Simulation summary

According to B3LYP-D4/C-PCM, the second transition state in the aqueous cleavage of the Ge-H bond of Ge(GeH3)2F-H (a cluster model of germanium) by HF2⁻ (3 further explicit waters, etchant at 1 mol/L, associative path; at this point: Ge-H breaks and H transfer) has a Ge-H bond distance (bond to the leaving group) of 1.948 Å and a modulus of the imaginary frequency ωi of 509 cm^-1. At the ωB97X-D3(BJ) level, the vapor-phase ligand metathesis of GeH₄ with SiH₃N(CH₃)₂ giving GeH₃N(CH₃)₂ and SiH₄ shows a Ge–H bond distance (reacting bond, first reactant) of 1.53 Å, a Ge–H Mayer bond order in the first reactant (reacting bond) of 0.96, a q_Hirshfeld(Ge) in the first reactant of 0.24 e, a r(Si-N) for the reacting bond of reactant 2 of 1.72 Å, a Si–N Mayer bond order in the second reactant (reacting bond) of 1.11 and a Hirshfeld charge on Si in the second reactant of 0.34 e. According to ωB97X-D3(BJ), the gas-phase proton-transfer reaction GeH₄ + N₂H₄ → GeH₃NHNH₂ + H₂ has a Ge–H bond distance (reacting bond, first reactant) of 1.53 Å, a Ge–H Mayer bond order in the first reactant (reacting bond) of 0.96, a q_Hirshfeld(Ge) in the first reactant of 0.24 e, a r(H-N) for the reacting bond of reactant 2 of 1.02 Å and a H–N Mayer bond order in the second reactant (reacting bond) of 0.99. At the ωB97X-D3(BJ) level, gaseous GeHF⁻ (doublet, anion of: fluorogermylene) shows a d(Ge–H) of 1.628 Å, a d(Ge–F) of 1.856 Å and a ∠F–Ge–H of 94 °. According to B3LYP-D4/C-PCM, the third intermediate in the aqueous oxidation of the Ge-H bond of GeF3-H by HO2⁻ (3 further explicit waters, etchant at 1 mol/L, multistep oxidation; at this point: adduct) has a Ge-H bond distance (bond to the leaving group) of 1.539 Å. At the B3LYP-D4/C-PCM level, the second transition state in the aqueous cleavage of the Ge-H bond of Ge(SiH3)F2-H (a cluster model of SiGe) by HF2⁻ (3 further explicit waters, etchant at 1 mol/L, associative path; at this point: Ge-F forms and 2 H transfers) shows a Ge-H bond distance (bond to the leaving group) of 1.534 Å, a modulus of the imaginary frequency ωi of 414 cm^-1, an incipient Ge–F bond length of 2.130 Å and an attack angle relative to the bond to the leaving group of 84 °. At the PBE0-D3(BJ) level, gaseous GeH4 shows a Ge-L bond length (L bound through H) of 1.525 Å, an IAO net atomic charge on the central germanium atom of 0.33 e and an atoms-in-molecules (AIM) charge of the central Ge atom of 1.37 e. According to PBE0-D3(BJ), gaseous [GeH2]2 has a Ge-L bond length (L bound through H) of 1.533 Å, an IAO net atomic charge on the central germanium atom of 0.11 e, an atoms-in-molecules (AIM) charge of the central Ge atom of 0.64 e and a r(M···M) between the two central atoms of 2.262 Å. At the B3LYP-D4/C-PCM level, the first transition state in the aqueous cleavage of the Ge-H bond of Ge(SiH3)2F-H (a cluster model of SiGe) by HF (3 further explicit waters, etchant at 1 mol/L, associative path; at this point: Ge-F forms and H transfer) shows a Ge-H bond distance (bond to the leaving group) of 1.539 Å, a modulus of the imaginary frequency ωi of 406 cm^-1, an incipient Ge–F bond length of 2.327 Å and an attack angle relative to the bond to the leaving group of 83 °. According to B3LYP-D4/C-PCM, the transition state in the aqueous cleavage of the Ge-H bond of Ge(SiH3)2F-H (a cluster model of SiGe) by HF2⁻ (3 further explicit waters, etchant at 1 mol/L, direct path with no adduct; at this point: 2 Ge-F bonds form, Ge-H breaks and H transfer) has a Ge-H bond distance (bond to the leaving group) of 1.896 Å and a modulus of the imaginary frequency ωi of 337 cm^-1. According to ωB97X-D3(BJ), gaseous GeH2(NH3) (name: amminedihydridogermanium) has a center–ligand internuclear distance R(Ge–H) of 1.593 Å, a d(Ge–N) of 2.178 Å, a hydrogen–germanium–hydrogen angle of 92 ° and a ∠H–Ge–N of 87 °. According to ωB97X-D3(BJ), gaseous GeH2(GeH3) (name: (germyl)dihydridogermanium) has a center–ligand internuclear distance R(Ge–H) of 1.540 Å, a distance between the Ge atoms of 2.400 Å, a Ge-Ge-H angle (at the central atom) of 113 degrees and a H-Ge-H angle (at the central atom) of 109 degrees. According to ωB97X-D3(BJ), gaseous GeHMeCl⁺ (singlet, cation of: chlorohydrido(methyl)germanium) has a center–ligand internuclear distance R(Ge–H) of 1.520 Å, a d(Ge–C) of 1.900 Å, a d(Ge–Cl) of 2.054 Å, a ∠C–Ge–Cl of 119 °, a ∠C–Ge–H of 127 ° and a ∠Cl–Ge–H of 114 °. At the B3LYP-D4/C-PCM level, the first transition state in the aqueous cleavage of the Ge-H bond of GeH(SiH3)(OH)-H (a cluster model of SiGe) by OH⁻ (3 further explicit waters, etchant at 1 mol/L, associative path; at this point: Ge-O forms and H transfer) shows a Ge-H bond distance (bond to the leaving group) of 1.540 Å, a modulus of the imaginary frequency ωi of 769 cm^-1, an incipient Ge–O bond length of 2.428 Å and an attack angle relative to the bond to the leaving group of 85 °. According to ωB97X-D3(BJ), gaseous GeHEt (name: ethylhydridogermanium) has a center–ligand internuclear distance R(Ge–H) of 1.593 Å, a center–ligand internuclear distance R(Ge–C) of 1.985 Å and a ∠C–Ge–H of 94 °. At the B3LYP-D4/C-PCM level, the intermediate in the aqueous cleavage of the Ge-H bond of Ge(SiH3)2(OH)-H (a cluster model of SiGe) by HF (3 further explicit waters, etchant at 1 mol/L, associative path; at this point: adduct) shows a Ge-H bond distance (bond to the leaving group) of 1.535 Å, a length of the new Ge-F bond of 1.899 Å and an entering group–reaction centre–leaving group bond angle of 96 °. According to B3LYP-D4/C-PCM, the second transition state in the aqueous cleavage of the Ge-H bond of Ge(GeH3)3-H (a cluster model of germanium) by OH⁻ (3 further explicit waters, etchant at 1 mol/L, direct path with no adduct; at this point: H transfer) has a Ge-H bond distance (bond to the leaving group) of 3.418 Å and a modulus of the imaginary frequency ωi of 1303 cm^-1. At the B3LYP-D4/C-PCM level, the intermediate in the aqueous cleavage of the Ge-H bond of Ge(SiH3)2F-H (a cluster model of SiGe) by OH⁻ (3 further explicit waters, etchant at 1 mol/L, associative path; at this point: adduct) shows a Ge-H bond distance (bond to the leaving group) of 1.536 Å, a length of the new Ge-O bond of 1.922 Å and an entering group–reaction centre–leaving group bond angle of 94 °. According to B3LYP-D4/C-PCM, the first intermediate in the aqueous cleavage of the Ge-H bond of Ge(SiH3)(OH)2-H (a cluster model of SiGe) by F⁻ (3 further explicit waters, etchant at 1 mol/L, associative path; at this point: adduct) has a Ge-H bond distance (bond to the leaving group) of 1.539 Å, a length of the new Ge-F bond of 2.134 Å and an entering group–reaction centre–leaving group bond angle of 85 °. At the B3LYP-D4/C-PCM level, the first intermediate in the aqueous cleavage of the Ge-H bond of GeH(GeH3)2-H (a cluster model of germanium) by OH⁻ (2 further explicit waters, etchant at 1 mol/L, associative path; at this point: adduct) shows a Ge-H bond distance (bond to the leaving group) of 1.540 Å, a length of the new Ge-O bond of 1.949 Å and an entering group–reaction centre–leaving group bond angle of 98 °. At the B3LYP-D4/C-PCM level, the transition state in the aqueous oxidation of the Ge-H bond of GeH3-H by H2O2 (3 further explicit waters, etchant at 1 mol/L, one-step oxidation; at this point: Ge-O forms, H-O forms, Ge-H breaks, O-O breaks and 4 H transfers) shows a Ge-H bond distance (bond to the leaving group) of 1.682 Å, a modulus of the imaginary frequency ωi of 842 cm^-1, an incipient Ge–O bond length of 2.917 Å and an attack angle relative to the bond to the leaving group of 9 °. At the B3LYP-D4/C-PCM level, the first transition state in the aqueous cleavage of the Ge-H bond of Ge(SiH3)(OH)2-H (a cluster model of SiGe) by water (3 further explicit waters, in pure water, associative path; at this point: Ge-O forms and 2 H transfers) shows a Ge-H bond distance (bond to the leaving group) of 1.540 Å, a modulus of the imaginary frequency ωi of 768 cm^-1, an incipient Ge–O bond length of 2.030 Å and an attack angle relative to the bond to the leaving group of 84 °. According to B3LYP-D4/C-PCM, the transition state in the aqueous cleavage of the Ge-H bond of GeH(GeH3)2-H (a cluster model of germanium) by water (no further explicit waters, etchant at 1 mol/L, direct path with no adduct; at this point: Ge-O forms, Ge-H breaks and H transfer) has a Ge-H bond distance (bond to the leaving group) of 2.172 Å, a modulus of the imaginary frequency ωi of 792 cm^-1, an incipient Ge–O bond length of 2.060 Å and an attack angle relative to the bond to the leaving group of 62 °. At the B3LYP-D4/C-PCM level, the second transition state in the aqueous cleavage of the Ge-H bond of Ge(OH)3-H by HF2⁻ (3 further explicit waters, etchant at 1 mol/L, associative path; at this point: Ge-H breaks and H transfer) shows a Ge-H bond distance (bond to the leaving group) of 1.924 Å and a modulus of the imaginary frequency ωi of 644 cm^-1.